DFT results

YSeF [P-6m2] by HSE06 hybrid DFT (remark: doubtful: it includes the strain energy of another functional's geometry) → E_form -3.11 eV per atom
IrLa2MgO6 [P21/c, #14], (010) surface, 11.2 Å thick layer by r2SCAN meta-GGA → ⟨dNN⟩ 2.065 Å, vertical distance between the film's topmost and bottommost nuclei 10.44 Å, closest atom–atom distance 1.912 Å
Sc3CoAg2 [Cmmm], (010) surface, 20.5 Å film by r2SCAN meta-GGA → surface energy 1.38 J/m2
ScZr2Co [Pnma] by DFT-LDA (remark: doubtful: it includes the strain energy of another functional's geometry) → E_form -0.19 eV per atom
C6GeSi8Sn [Pm, #6] by DFT-LDA (remark: doubtful: it includes the strain energy of another functional's geometry) → E_form 0.21 eV per atom
Al4CuMo [P4/mmm, #123], (101) surface, 16.9 Å thick layer by r2SCAN meta-GGA → work function 4.36 eV
L12 Pt3Ti [Pm-3m, #221], Zr incorporated on the Ti sublattice, 1 out of 8 by HSE06 hybrid DFT → substitution energy E_sub -0.75 eV
FeMo2Ta3 [P4/mmm, #123], (110) surface, 8.9 Å thick layer by HSE06 hybrid DFT → average DOS within approximately ±0.2 eV of the Fermi level 0.578 states/eV per atom, spin polarisation in the vicinity of the Fermi level 8.87 %, max. atomic spin moment ms 2.896 Bohr magnetons
Y2IrNi [P4/mmm], neutral Ir-on-Ni antisite, 32-atom cell by HSEsol → average DOS within approximately ±0.4 eV of the Fermi level 0.421 states/eV per atom
BaSrPdAg [F-43m], neutral Sr vacancy, 32-atom cell, from the pure elements by PET-OMAD-S (machine-learned potential) → energy of formation 1.61 eV
Ba3Mg2Al7 [R-3m], Cd substituting for Al (6-fold site), 1 in 28 by DFT (PBEsol) → substitution energy E_sub 0.06 eV
PdPtSn [P-62m, #189] by SCAN+rVV10 (remark: doubtful) → average DOS within approximately ±0.4 eV of the Fermi level 0.269 states/eV per atom
6R-S2Ta, As incorporated on the Ta sublattice (site 2 of 2), 1 out of 8 by r²SCAN+D3(BJ) → average DOS within approximately ±0.4 eV of the Fermi level 0.323 states/eV per atom
As2SSe2 [C2/m, #12], I incorporated on the Se sublattice (3-fold site), 1 out of 12 by rVV10 (remark: doubtful) → total magnetic moment per cell 0.405 Bohr magnetons, max. atomic spin moment ms 0.063 Bohr magnetons
Co2NiPt [P3m1, #156] by HSE06 hybrid DFT → total magnetic moment per atom 1.21 Bohr magnetons per atom
Al5NbTi4 [Cm, #8], neutral native Nb interstitial, 30-atom cell, chemical potentials of the pure elements by PET-MAD-S 1.6 (machine-learned potential) (remark: doubtful: a label or description may not fit the structure that was computed) → energy of formation 2.08 eV